- amorphous 1:3:2 indium-gallium-zinc oxide, O atom (bonded to 1 In, 1 Ga and 1 Zn; 2.96 Å from the defect) at an O vacancy (charge +2; the missing O was bonded to 2 Ga and 1 Zn; nearest metals Ga at 1.9 Å, Zn at 2.6 Å, Ga at 2.6 Å, Ga at 3.3 Å and Zn at 3.4 Å): HSE06 on r2SCAN geometries (remark: such values missed their lab check; a learned potential made the glass) quadrupole coupling C_Q of ¹⁷O 4.93 MHz
- amorphous In-Ga oxide (In:Ga = 1:2), Ga atom (bonded to 4 O; 3.09 Å from the defect) at interstitial H (charge +1; as a hydroxyl; nearest metals Ga at 2.4 Å, In at 2.6 Å, Ga at 3.1 Å, Ga at 3.2 Å and In at 3.2 Å): r2SCAN meta-GGA (remark: not checked against measurements; a learned potential made the glass; includes a lasting rearrangement of the glass; without the cell's charged background, about 0.2 eV higher per unit of positive charge; with the core hole its sign may differ) initial-state Ga 1s binding-energy shift (relative to its element's mean in the defect-free film) -0.09 eV, initial-state Ga 1s binding-energy shift (relative to the same atom without the defect) 0.09 eV
- clean NiSi(010) surface (indexed in Pnma with b as the shortest axis), surface Si atom (bonded to 4 Ni and Si, and to N of the adsorbate; 0.1 Å above the adsorbate-free surface's top heavy atom; one of 2 alike) beside intact adsorbed ZrCp(NMe2)3, coverage 0.44 per nm²: r2SCAN+rVV10 (remark: the thin slab distorts; the surface is metastable, as it has a lower form; partly dissociated, with a bond stretched by over 18%) shortest bond length Si-Ni 2.30 Å, longest bond length Si-Ni 2.41 Å, bond length Si-Si 2.49 Å, bond length Si-N (to the adsorbate) 1.88 Å
- an extra Ag atom in amorphous La2O3, charge -1, Fermi level at mid-gap, mean over cells' lowest sites: PBEsol on r2SCAN geometries (remark: not checked against measurements; a learned potential made the glass; the glass settled further in some cells; this method may prefer other sites) solution energy (against bulk Ag) 1.33 eV, solution energy (against a free Ag atom) -1.75 eV